Calculations on gaseous Pd(acac)2 (acac: acetylacetonato) with PBE0-D3(BJ) yield a R(Pd-O), central atom-ligand of 1.977 Å, a central Pd atomic charge from intrinsic atomic orbitals of 0.88 e and a Q_Bader of the central Pd of 1.00 e.

With ωB97X-D3(BJ), we obtain for gaseous PdOCl⁻ (triplet, anion of: chlorooxopalladium) a R_Pd–O of 1.801 Å, a R_Pd–Cl of 2.311 Å and a Cl–Pd–O interatomic angle of 180 °.

With ωB97X-D3(BJ), we obtain for gaseous PdOCl (name: chlorooxopalladium) a R_Pd–O of 1.755 Å, a R_Pd–Cl of 2.237 Å and a Cl–Pd–O interatomic angle of 180 °.